With HSE06 on r2SCAN geometries, we obtain for an O atom (bonded to 2 In and 1 Zn; 2.98 Å from the defect) at interstitial H (charge +1; as a hydroxyl; nearest metals Zn at 2.4 Å, Zn at 2.4 Å, In at 2.7 Å, In at 2.7 Å and In at 2.7 Å) in a-InGaZnO<sub>4</sub> (low density, 5.24 g/cc) (remark: such values missed their lab check; a learned potential made the glass) an oxygen-17 quadrupolar coupling C_Q of 5.36 MHz.